Computed values

Q: What does optB86b-vdW on r2SCAN geometries give for Au migration by the vacancy mechanism in RuAl (Pm-3m) (starting from Au on Al's site and a vacancy of Al, whose lowest pair has Au moved to Ru's site) (remark: not checked against measurements; a structure wasn't relaxed in its final electronic state; the lowest pair isn't fully relaxed; a lower, disordered structure isn't counted; the vacancy wasn't relaxed in its final electronic state)?
A: The solute-vacancy binding energy (positive if they attract) is 0.45 eV.

Task: estimate the optB86b-vdW on r2SCAN geometries result for vacancy-mediated calcium diffusion in ruthenium monosilicide (RuSi) (Pm-3m) (replacing ruthenium, with a ruthenium-site vacancy as its partner) (remark: not checked against measurements; may not be converged with the cell's size).
Answer: solute-vacancy binding energy (positive if they attract) 0.37 eV

Task: estimate the PBEsol on r2SCAN geometries result for Ir migration by the vacancy mechanism in NbC (Fm-3m) (on C's site, paired with a vacancy of C) (remark: not checked against measurements; the ideal crystal is unstable in this method).
Answer: solute-vacancy binding energy (positive if they attract) 0.02 eV

Task: estimate the optB86b-vdW on r2SCAN geometries result for vacancy-mediated titanium diffusion in Nb4N3 (I4/mmm) (replacing niobium, with a niobium-site vacancy as its partner) (remark: not checked against measurements).
Answer: solute-vacancy binding energy (positive if they attract) 0.00 eV

Task: estimate the DFT-r2SCAN result for vacancy-mediated niobium diffusion in hafnium diboride (HfB2) (P6/mmm) (replacing hafnium, with a hafnium-site vacancy as its partner) (remark: not checked against measurements; may not be converged with the cell's size).
Answer: solute-vacancy binding energy (positive if they attract) 0.31 eV

Task: estimate the PBEsol on r2SCAN geometries result for vacancy-mediated tin diffusion in tungsten monocarbide (WC) (P-6m2) (replacing tungsten, with a tungsten-site vacancy as its partner) (remark: not checked against measurements).
Answer: solute-vacancy binding energy (positive if they attract) 0.86 eV

Q: What does optB86b-vdW on r2SCAN geometries give for Ir migration by the vacancy mechanism in MoP (P-6m2) (on P's site, paired with a vacancy of P) (remark: not checked against measurements; the host rearranges differently round the pair and the lone vacancy)?
A: The solute-vacancy binding energy (positive if they attract) is 0.49 eV.

Q: What does DFT-r2SCAN give for vacancy-mediated lithium diffusion in Ru2Al3 (I4/mmm) (replacing aluminum, with an aluminum-site vacancy as its partner) (remark: not checked against measurements)?
A: The solute-vacancy binding energy (positive if they attract) is -0.06 eV.

Task: estimate the optB86b-vdW on r2SCAN geometries result for vacancy-mediated gallium diffusion in iridium(IV) oxide (IrO2) (P4_2/mnm) (replacing iridium, with an iridium-site vacancy as its partner) (remark: not checked against measurements).
Answer: solute-vacancy binding energy (positive if they attract) 0.00 eV

Q: What does PBEsol on r2SCAN geometries give for vacancy-mediated calcium diffusion in pentatitanium trisilicide (Ti5Si3) (P6_3/mcm) (replacing titanium, with a titanium-site vacancy as its partner) (remark: not checked against measurements)?
A: The solute-vacancy binding energy (positive if they attract) is 0.12 eV.

Task: estimate the PBEsol on r2SCAN geometries result for vacancy-mediated rhenium diffusion in titanium carbosilicide (Ti3SiC2) (P6_3/mmc) (replacing silicon, with a silicon-site vacancy as its partner) (remark: not checked against measurements).
Answer: solute-vacancy binding energy (positive if they attract) 0.07 eV

Q: What does PBEsol on r2SCAN geometries give for Zn migration by the vacancy mechanism in NbSi2 (P6222) (on Si's site, paired with a vacancy of Si) (remark: not checked against measurements)?
A: The solute-vacancy binding energy (positive if they attract) is -0.01 eV.